WC gives trigonal ZrTaS2Te2 [P3m1, #156] (uniaxial strain ∥ [1-100]: -2.4%) a density of states within about 0.2 eV of the Fermi level of 0.583 states/eV per atom.
DFT-LDA predicts that hexagonal Co2Al [P63/mmc, #194] has a net moment of 0.56 μB per atom.
PET-OMat-S (machine-learned potential) gives monoclinic Fe2Ir [C2/m, #12] (remark: without LO-TO splitting) a top optical phonon of 295 cm⁻¹.
HSE predicts that CrOs3 [Pmmn] has a density of states within about 0.2 eV of the Fermi level of 0.598 states/eV per atom.
SevenNet-0 (machine-learned potential) gives trigonal La6Co2Pd [P-31m, #162] (remark: doubtful: it relaxed to a cell whose proportions differ from the given one's by over 8%) a lowest optical phonon at the zone centre (negative if imaginary) of -32.97 cm⁻¹.
DFT-LDA predicts that α-PbO (uniaxial strain ∥ [100]: +1%) has an energy relative to the unstrained cell of 0.057 meV/atom and a uniaxial stress, positive in tension of 0.096 GPa.
optB86b-vdW gives tetragonal Co4CuAl5 [P4/mmm, #123] a density of states within about 0.2 eV of the Fermi level of 0.412 states/eV per atom.
GGA-PBEsol predicts that rhombohedral Ta2Co3NiSi6 [R3m, #160] has a density of states within about 0.4 eV of the Fermi level of 0.363 states/eV per atom.